Computed values

HSE06 predicts that La2RuNi3Si4 (space group P-4m2, no. 115) has a formation energy of -0.87 eV per atom.
r2SCAN predicts that BaSrGa2F10 (space group C2, no. 5) has a formation energy of -3.47 eV per atom.
PBEsol predicts that Pb5SnSe6 (space group P2/m, no. 10) has a formation energy of -0.52 eV per atom.
r²SCAN+SOC predicts that Cu4Ge2SeSTe4 (space group Cm, no. 8) (remark: doubtful: it includes the strain energy of another functional's geometry) has a formation energy of -0.16 eV per atom.